Within DFT (LDA), La<sub>2</sub>RuAlO<sub>6</sub> [P4/mmm, tetragonal] is found to have a density of states at the Fermi energy of 0.369 states/eV per atom.
Within DFT-PBEsol, GaAlAs<sub>2</sub> [Cm, monoclinic] (-1.6% uniaxial strain along [100]) is found to have a volume per atom of 22.8 Å3/atom.
Within DFT-PBE, CsMnCl<sub>3</sub> (cesium manganese chloride) [R-3m, rhombohedral] (+3% uniaxial strain along [1-100], other dimensions held) (remark: not the ground state) is found to have a total magnetic moment per atom of 1.00 μ_B/atom.
Within DFT (LDA), HfNb<sub>2</sub>CN<sub>2</sub> [P3m1, trigonal] (+3% biaxial strain in the (0001) plane) is found to have a unit cell dimension a of 3.224 Å, a c-axis lattice parameter of 7.437 Å, a density ρ of 10.03 g/cc, a mean NN distance of 2.223 Å, a shortest C–X distance (X in the first shell) of 2.235 Å and a longest C–X distance (X = first-shell neighbor) of 2.262 Å.
TiTaCN [R3m] was studied in DFT (LDA), where its DOS near E<sub>F</sub> (about ±0.2 eV) equals 0.339 states/eV per atom and its average electron speed at the Fermi level equals 6.492 10⁵ m/s.
Ba<sub>2</sub>Sn<sub>3</sub> [Immm, orthorhombic] (-0.8% biaxial strain in the (010) plane) was studied in PET-OMat-S (machine-learned potential), where its ΔE vs. the undeformed cell equals 0.978 meV per atom and its average of the two in-plane principal stresses (tension taken as positive) equals -0.534 GPa.
A freestanding sheet of W<sub>2</sub>Mo<sub>2</sub>S<sub>5</sub>Se<sub>3</sub> (+3.6% uniaxial strain in its plane, at right angles to a shortest lattice vector, other dimensions held) was studied in DFT-r2SCAN, where its m<sub>e</sub>* equals 0.36 mₑ.
PtS2 [P-3m1] (+1.6% biaxial strain in the (0001) plane, other dimensions held) was studied in GFN1-xTB (tight binding), where its calculated band gap equals 0.00 eV. Experiment gives unstrained PtS2 (P-3m1) a band gap of 0.95 eV (layer-type structure).
BaFBr [P4/nmm] (on the lattice of BaFCl) was studied in DFT-PBEsol, where its mean NN distance equals 2.798 Å and its average of the 9 shortest interatomic distances from the Br site equals 3.292 Å.
GeSnS<sub>2</sub>Se<sub>2</sub> [P3m1, trigonal] was studied in rev-vdW-DF2, where its density ρ equals 4.984 g/cc, its mean NN distance equals 2.588 Å, its unit cell dimension a equals 3.655 Å, its c-axis lattice parameter equals 23.81 Å and its average of the 6 shortest interatomic distances from the Ge site equals 2.550 Å.
Within DFT-r2SCAN, Ni<sub>2</sub>VSb [Fm-3m, cubic] (remark: doubtful: it includes the strain energy of another functional's geometry) is found to have a formation energy per atom of -0.09 eV per atom.
Within MACE-MPA-0 (machine-learned potential), Ba2GaTaO6 [P4/mmm] is found to have a formation energy per atom of -2.82 eV per atom.
Within DFT-PBEsol, a freestanding sheet of MoSSe (-1.5% biaxial strain in its plane) is found to have a minimum optical phonon frequency ω<sub>min</sub> at the Γ point (imaginary modes negative) of 135.2 cm-1.
In4Se3S [Pm-3m] (+3% uniaxial strain along [111]) was studied in DFT (LDA) (remark: without LO-TO splitting), where its highest phonon wavenumber at q = 0 (without LO–TO splitting) equals 162 cm-1.
Within HSE06@PBE, Y2AlN3 [P-3m1] (at 10 GPa) is found to have a calculated band gap of 1.38 eV.
Within PET-OMat-S (machine-learned potential), NbW5IrPt [Pmm2] is found to have a formation energy per atom of -0.06 eV per atom.